Calculated properties

Crystal; Theory; Exciton binding energy Eb (Wannier–Mott model) [eV]; Exciton Bohr radius (Wannier-Mott model) [Å]
α-LiAlO2; the Wannier-Mott model (on r2SCAN's masses and permittivity); 0.655; 3.8